Computed values

1. Ca2CuO2Cl (space group R-3m): r2SCAN volume 18.2 Å³/atom